Within r2SCAN+rVV10, the copper hafnium tin oxide CuHfSnO5 (space group P2_1) is found to have a calculated electronic band gap of 0.9 eV.

ZrGeSiO6 (space group P312) was studied in AFQMC on the volume (against r2SCAN), where its volume correction ΔV/V from AFQMC equals -0.4 %.

Within PBEsol+DMFT at 600 K with U = 6 eV and a fixed double counting, paramagnetic, the technetium manganese boride TcMn2B (space group Cmcm) (u: 6.0, double counting: fixed, bands: pbesol, kelvin: 600) is found to have a charge gap of the paramagnetic DMFT solution of 0.0 eV, a DMFT quasiparticle mass enhancement m*/mb of 2.62, a DMFT Sommerfeld coefficient Cel/T per formula unit of 33.4 mJ/(mol K²), a maximum persistent local magnetic moment along one axis in the paramagnetic state (DMFT) of 1.22 μB and a largest equal-time local moment along one axis in DMFT of 2.33 μB.

A (111) slab of cobalt palladium sulfide Co2Pd14S7 (space group P-43m) was studied in DFT (r2SCAN), where its surface energy equals 1.1 J/m².

the niobium gallium boride NbGa3B2 (space group C2) was studied in DFT (r2SCAN), where its V/N equals 14 Å3/atom.

Within r2SCAN+rVV10, MgInAsTe (space group Pmn2_1) is found to have a V/N of 31 Å3/atom.

FeNbO2F4 (space group P-3) was studied in r2SCAN+U+rVV10, where its E_f equals -2.9 eV/atom.

Within DFT (r2SCAN), the thulium scandium oxide TmSc3O6 (space group R3) is found to have a theoretical density of 5.35 g/cc and a decomposition energy (negative if stable) of 13 meV atom⁻¹.